{"compound": "amorphous InGaZnO4 generated with a cooling rate of 3 K/ps", "system": "O atom (bonded to 1 In, 1 Ga and 2 Zn; 2.98 Å from the defect) at an O vacancy (charge +2; the missing O was bonded to 1 In, 1 Ga and 2 Zn; nearest metals Zn at 2.1 Å, Zn at 2.2 Å, Ga at 2.2 Å, In at 2.3 Å and Ga at 2.9 Å)", "method": "HSE06 on r²SCAN geometries", "remark": "such values missed their lab check; a learned potential made the glass", "¹⁷O NMR quadrupolar coupling parameter C_Q [MHz]": -1.60}